Calculated properties

| formula | space group | theory | calculated smallest direct band-gap energy Eg,dir [eV] | D_calc [g/cm^3] | decomposition energy ΔEd (compound minus competing phases) [meV atom⁻¹] |
|---|---|---|---|---|---|
| RbRh5S8 | C2/m | hybrid DFT (HSE06) | 1.78 | 5.41 | -5 |